First-principles data

Within r2SCAN+rVV10, HfCl4 adsorbed on α-quartz SiO2(10-10) with 7.6 vicinal silanols per nm² (coverage 0.76 per nm², intact) is found to have a surface distortion energy of 0.30 eV, an adsorbate distortion energy of 0.47 eV, an adsorbate-surface interaction energy E_int at the adsorbed geometry of -1.79 eV, an adsorption energy contribution from nonlocal vdW correlation of -0.39 eV, a ΔE_ZPE on adsorption of 0.02 eV and a highest harmonic vibrational frequency of the adsorbate of 381 cm-1.